{"compound": "monoclinic Sc5O7 (scandium oxide)", "space_group": "C2/m", "system": "(20-3) surface", "method": "r2SCAN+rVV10", "workfunction [eV]": 3.5}
{"compound": "MgZn4Te5", "space_group": "P3m1", "method": "r2SCAN+rVV10", "net spin moment [μ_B/atom]": 0.0}
{"compound": "orthorhombic Ni2ZnGe3 (nickel zinc germanide)", "space_group": "C222_1", "method": "DFT-r2SCAN", "shear elastic modulus [GPa]": 65, "Young's modulus [GPa]": 167}
{"compound": "cubic BaHfKO6W", "space_group": "F-43m", "method": "DFT-r2SCAN", "bulk elastic modulus [GPa]": 190}
{"compound": "TaW4GeB2", "space_group": "I4/mcm", "system": "(100) surface", "method": "DFT-r2SCAN", "surface energy σ [J/m²]": 2.9}
{"compound": "tetragonal La-Nb-Al compound LaNb2Al4", "space_group": "I4/mmm", "method": "r2SCAN, harmonic", "minimum optical phonon frequency at q = 0 (r2SCAN, imaginary given as negative) [cm-1]": 119, "r2SCAN frequency of the highest-lying Γ phonon before the LO-TO correction [cm-1]": 339, "lowest cell-doubling phonon frequency (r2SCAN, negative if imaginary) [cm-1]": 42, "frequency of the most unstable phonon mode from r2SCAN (negative, or 0 if all modes are stable) [cm-1]": 0, "maximum phonon frequency (r2SCAN) [cm-1]": 343, "mean vibrational frequency from the r²SCAN functional [cm-1]": 203}
{"compound": "cubic Os-Ti-Sn compound Os2TiSn", "space_group": "Fm-3m", "method": "DFT-HSE06", "theoretical energy band gap [eV]": 0.7}
{"compound": "trigonal CaBe11Se12 (calcium beryllium selenide)", "space_group": "P-31m", "method": "DFT-HSE06", "energy relative to competing phases [meV per atom]": 569}